First-principles data

r2SCAN predicts that V at infinite dilution in MnP-type nickel monosilicide (Pnma) (remark: it replaces Ni; with a chemical potential of -0.85 eV for the replaced atom) has a heat of solution from its element of 0.37 eV.

HSE06 predicts that hydrogen in an interstitial position in Cs2C2O4 (dicesium oxalate) (P2_1/c) has a transition level above valence band (+1/-1) of 3.14 eV and a transition level below conduction band (+1/-1) of 2.78 eV.

r2SCAN+rVV10 with HSE06 band edges predicts that a hafnium substitutional on zirconium in 1T-zirconium disulphide (growth conditions most conducive to defect formation) has a formation energy with Fermi level in mid gap of -0.03 eV.

HSE06 gives a pair made of a sulfur substitutional on oxygen and a zinc substitutional on gallium in monoclinic gallia (remark: S_O–Zn_Ga(+5) can rearrange into a lower defect; S_O–Zn_Ga(+5) has rearranged away from the named sites; S_O–Zn_Ga(+5) may not be converged; the host may rearrange around S_O–Zn_Ga(+5); S_O(+4) may not be converged; the host may rearrange around S_O(+4)) a binding energy (positive if they attract) (Fermi level at the host's own trapped hole's level) of 3.42 eV.

r2SCAN predicts that a neutral O vacancy in BiO2 (C2/c) (site 8f at 0.09 0.08 0.98, O-rich) has a unrelaxed formation energy of 2.81 eV and a change of net moment of 0.0 μB.

DD-RSH-CAM gives S on As's site in Ge2SiAs3 (C2/m) (site 4i at 0.34 0 0.33) a transition level above valence band (+1/0) of 1.07 eV and a transition level below conduction band (+1/0) of 0.04 eV.

HSE06 gives the (11-20) surface of LiNbO3-type ZnSnO3 (R3c) (ending in O over O and O, from the bulk band edges) an electron affinity of 5.51 eV.

r2SCAN with HSE06 band edges predicts that interstitial H in AlN (F-43m) has a transition level above valence band (+1/-1) of 3.12 eV and a transition level below conduction band (+1/-1) of 1.43 eV.